Computed values

the gas-phase dissociation TiCp(NMe2) → Ti(NMe2) + Cp / CCSD(T)//ωB97X-D3(BJ) (remark: not checked against measurements; a ground state's spin is unsure) / bond strength (BDE, 0 K): 4.62 eV
vapor-phase ligand metathesis of Ti(CH$_3$)$_2$F$_2$ with Al(CH$_3$)$_3$ giving Ti(CH$_3$)$_3$F and Al(CH$_3$)$_2$F / ωB97X-D3(BJ) / newly formed Ti–C bond distance in product 1: 2.05 angstrom / Ti-C Mayer BO (bond formed, product 1): 1.10 / partial atomic charge (Hirshfeld) on Ti in product 1: 0.61 e / Al-F bond length in the second product (bond formed by the reaction): 1.67 angstrom / Mayer bond order (MBO) of the newly formed Al–F bond in the second product: 1.06 / charge on the aluminum centre in the second product by Hirshfeld partitioning: 0.65 e
a-InGaZnO (In:Ga:Zn = 1:2:1), O atom (bonded to 2 Ga and 1 Zn; 3.58 Å from the defect) at interstitial H (charge +1; as a hydroxyl; nearest metals Zn at 2.3 Å, In at 2.4 Å, Ga at 2.6 Å, In at 2.6 Å and Ga at 2.8 Å) / r²SCAN (remark: not checked against measurements; a learned potential made the glass; without the cell's charged background, about 0.2 eV higher per unit of positive charge; with the core hole its sign may differ) / initial-state O 1s core-level shift (CLS) from the mean O binding energy in the defect-free film: 0.43 eV / ΔE$_B$(O 1s, initial state) with respect to the same site in the defect-free cell: 0.03 eV
Aurivillius-phase SBT [Cmc2$_1$], Pd interstitial defect, with the pure elements as reservoirs / r²SCAN with HSE06 band edges (remark: a lower state may be missing; not checked against measurements) / midgap formation energy: 1.32 eV / most stable charge state with the Fermi level at midgap: 2 e